First-principles data

Crystal	Case	Method	Remark	Result
Si(110):H	reaction GeH4(g) + H* → GeH3* + H2(g) (exchange with a surface group; the molecule's Ge atom gives one of its own H atoms to the leaving group, and takes the surface's) at a surface Si atom, slab model with a 1.25 nm² lateral cell	HSE06-D3(BJ)//r2SCAN+rVV10	not checked against measurements	activation energy from the adsorbed state 2.15 eV; transition-state energy relative to the separated reactants 1.93 eV; barrier for the back reaction of the adsorbed products 2.31 eV; overall energy barrier including desorption (largest rise from any state to a later one) 2.15 eV
α-cristobalite SiO2(101) with 4.9 F per nm²	etch step (*O)3SiF + CF4(g) → (*O)2SiF2 + *OCF3 (CF4 breaking the Si-O back bond), 1.63 nm² cell	RPBE//r2SCAN+rVV10	r2SCAN+rVV10 missed its lab check on barriers	activation energy from the adsorbed state 3.56 eV; transition-state energy relative to the separated reactants 3.72 eV; backward activation energy E_a,b 2.24 eV; overall barrier height (largest energy of any state relative to any preceding state) 3.72 eV
amorphous Ta2O5 with 4.7 OH per nm²	reaction O-H* + MoOF4 → O-MoOF3* + HF, 1.27 nm² cell	rev-vdW-DF2//r2SCAN+rVV10	r2SCAN+rVV10 missed its lab check on barriers; a lower path may exist; a proton moves first, over the path's highest saddle; includes a surface proton's move; one patch of a glass that a learned potential made; the slab has a lower form	activation barrier from the adsorbed state 0.50 eV
Ge(111):F	reaction H2(g) + F* → H* + HF(g) (exchange with a surface group; the two bonds swap partners) at a surface Ge atom, slab model with a 1.25 nm² lateral cell	HSE06-D3(BJ)//r2SCAN+rVV10 with a CCSD(T) cluster correction	not checked against measurements	activation energy from the adsorbed state 1.89 eV; transition-state energy relative to the separated reactants 1.84 eV